Simulation summary

| Formula | Symmetry | Case | Functional | Calculated widest gap near the Fermi level [eV] | Calculated gap between filled and empty levels [eV] |
|---|---|---|---|---|---|
| Cd5 Mg3 S8 | R3m, No. 160 | neutral Mg_Cd center (site 2 of 5), calculated in a cell of 48 atoms | DFT-r2SCAN | 2.151 | 2.151 |